When hafnium nitride (P63/mmc) (-1.2% uniaxial strain along [0001]) is calculated with DFT (PBEsol) (remark: doubtful), the average Fermi velocity is 5.091 10⁵ m/s.

We ran r2SCAN+D3(BJ) on AlTlNP (R3m) (at 3 GPa) (remark: doubtful) and found that its average Fermi velocity is 8.877 10⁵ m/s.